compound & case & theory & remark & result \\
\hline
TiN(100) (clean surface) & reaction [Cl]* + Ru(EtCp)2 → EtCp* + [Cl]Ru(EtCp) (Ru(EtCp)2 = bis(ethylcyclopentadienyl)ruthenium) at a full inhibitor layer of trichloro(propyl)silane (bound by Si(nPr)Cl3 → SiC3H7Cl2* + Cl*; 1.7 per nm²), less one molecule per cell,, 1.78 nm² surface unit cell, gas-phase pressure of 10 Pa & transition-state theory on optB88-vdW//r2SCAN+rVV10 & not checked against measurements; no saddle was found; the products lie above the transition state; with estimated vibrations & decadic logarithm of the reaction probability per incident molecule at 250 °C -27.4 \\
the gas-phase oxidative addition CuCl + H2O → CuH(OH)Cl & - & transition-state theory with Eckart tunneling on ωB97M-V//ωB97X-D3(BJ) & this method missed its lab check on rates; needs a change of spin, so may be far slower; may be far slower at low pressure; a path in another spin may be far faster & common logarithm of the high-pressure-limit reaction probability per collision at 100 °C on the triplet potential energy surface -43.5; common logarithm of the high-pressure-limit reaction probability per collision at 200 °C on the triplet potential energy surface -34.9; common logarithm of the high-pressure-limit reaction probability per collision at 300 °C on the triplet potential energy surface -29.2; common logarithm of the high-pressure-limit reaction probability per collision at 400 °C on the triplet potential energy surface -25.1 \\
gas-phase silylation Rh(C2H4)2(acac) + Si2H6 → Rh(C2H4)2(SiH3) + SiH3OC(CH3)(CHC(CH3)(O)) & acac: acetylacetonate & transition-state theory with Eckart tunneling on ωB97M-V//ωB97X-D3(BJ) & not checked against measurements; a far lower saddle may exist; the pair may be trapped as a complex & log10(k_∞/k_coll) at 100 °C -13.2; log10(k_∞/k_coll) at 200 °C -11.6; log10(k_∞/k_coll) at 300 °C -10.5; log10(k_∞/k_coll) at 400 °C -9.7 \\
clean molybdenum (110) surface & reaction MoCl5 → MoCl4* + Cl* at a full inhibitor layer of benzotriazole (bound by benzotriazole → C6H5N3*; 2.0 per nm²), 1.54 nm² surface unit cell, gas-phase pressure of 10 Pa & transition-state theory on optB88-vdW//r2SCAN+rVV10 & not checked against measurements; an upper limit; the inhibitors move aside, over an unknown barrier; with estimated vibrations & decadic logarithm of the reaction probability per incident molecule at 400 °C 0.0 \\
amorphous Al2O3 surface bearing 7.2 OH groups per nm² & reaction [C4H9O3P]H* + Hf(NMe2)4 → [C4H9O3P]Hf(NMe2)3* + HNMe2 (Hf(NMe2)4 = tetrakis(dimethylamido)hafnium) at a full inhibitor layer of butylphosphonic acid (bound by BuPO3H2 + OH* → PC4H10O3* + H2O; 5.4 per nm²), less one molecule per cell,, 1.11 nm² surface unit cell, gas-phase pressure of 10 Pa & transition-state theory on optB88-vdW//r2SCAN+rVV10 & not checked against measurements; an upper limit; one patch of a glass that a learned potential made; the reference layer relaxed to a lower form; the slab has a lower form; with estimated vibrations & decadic logarithm of the reaction probability per incident molecule at 250 °C 0.0 \\
clean tungsten (110) surface & reaction MoCl5 → MoCl4* + Cl* at a full inhibitor layer of trichloro(propyl)silane (bound by Si(nPr)Cl3 → SiC3H7* + 3 Cl*; 1.3 per nm²), 1.48 nm² surface unit cell, gas-phase pressure of 10 Pa & transition-state theory on optB88-vdW//r2SCAN+rVV10 & not checked against measurements; from a constrained structure, not a true saddle; the inhibitors move aside, over an unknown barrier; with estimated vibrations & decadic logarithm of the reaction probability per incident molecule at 400 °C 0.0 \\
the gas-phase oxidative addition Co(CO)3 + CH3CH2I → Co(C2H5)I(CO)3 & - & transition-state theory with Eckart tunneling on ωB97M-V//ωB97X-D3(BJ) & this method missed its lab check on rates; may be far slower at low pressure; backside and radical paths weren't searched & log10(k_∞/k_coll) at 100 °C -14.5; log10(k_∞/k_coll) at 200 °C -12.5; log10(k_∞/k_coll) at 300 °C -11.3; log10(k_∞/k_coll) at 400 °C -10.3 \\
the gas-phase reaction Si(CH3)3(OCH3) + Si(OOH)(OSiH3)3 → Si(CH3)3(OOSi(OSiH3)3) + CH3OH & second reactant: a molecular model of a hydroperoxide; surface modeled: silica & transition-state theory with Eckart tunneling on ωB97M-V//ωB97X-D3(BJ) & not checked against measurements & log10(k_∞/k_coll) at 100 °C -19.6; log10(k_∞/k_coll) at 200 °C -17.3; log10(k_∞/k_coll) at 300 °C -15.7; log10(k_∞/k_coll) at 400 °C -14.6 \\